* Cs4ClI3 (space group Cmmm): GW (G0W0 from r2SCAN) calculated largest Eg near the Fermi energy 6.066 eV, calculated energy of the lowest unoccupied state relative to the highest occupied state 6.066 eV
* (100) Au8Pd2Y surface (space group C2/m), 14.4 Å thick: DFT (r2SCAN) average nearest-neighbour interatomic distance 2.790 Å, vertical distance between the film's topmost and bottommost nuclei 13.18 Å, minimum interatomic distance 2.643 Å
* (010) CdPb3SeTe3 surface (space group Cm), 4.4 Å thick: hybrid DFT (HSE06) E_vac − E_CBM 3.07 eV
* NbAlSrO5 (space group C2/c), Ti dopant on a Nb site (Ti_Nb), 1/4 substitution: PBEsol+U total spin magnetic moment of the cell 0.998 μB, largest on-site spin moment 0.178 μB
* ZnBeS2 (space group Pmc2_1): HSEsol calculated minimum vertical band gap 4.334 eV, directionally averaged hole effective mass (harmonic mean) 0.568 m_e
* MoWV2Si8 (space group P2/m), Ti dopant on a vanadium site (Ti_V) (site 2 of 2), 1/4 substitution: r2SCAN+SOC ΔE_sub 0.16 eV
* CuAuO2 (space group P63/mmc), (10-10) surface, 7.7 Å film: DFT (PBEsol) density of states within about 0.2 eV of the Fermi energy 0.597 states/eV per atom, largest on-site spin moment 0.000 μB
* SnLa6O12 (space group R-3): N12 density of states within about 0.4 eV of the Fermi energy 1.074 states/eV per atom
* HfTi2Ru2NiGa2Al (space group Amm2): DFT (r2SCAN) atomic volume 15.1 Å^3/atom
* wurtzite AlAs (space group P63mc), (11-20) surface, 18.0 Å film: DFT-LDA γ_surf 0.84 J m⁻²
* Ag2Cu3Al2 (space group P3m1): SCAN density of states within about 0.4 eV of the Fermi energy 0.225 states/eV per atom
* (110) Bi2GaIn6 surface (space group C2/m), 9.3 Å thick: DFT (PBEsol) density of states within about 0.2 eV of the Fermi energy 0.451 states/eV per atom
* CrNb2 (space group I4/mmm): SOGGA density of states within about 0.4 eV of the Fermi energy 1.119 states/eV per atom
* CeSbTe (space group P4/nmm): SevenNet-0 (machine-learned potential) E_f -1.17 eV per atom
* (010) Al4CuPdCa2 surface (space group Amm2), 10.4 Å thick: vdW-DF2 (remark: doubtful: it includes the strain energy of another functional's geometry) γ_surf 0.93 J m⁻²
* Ni2ScP2 (space group P-3m1): hybrid DFT (HSE06) density of states within about 0.4 eV of the Fermi energy 0.526 states/eV per atom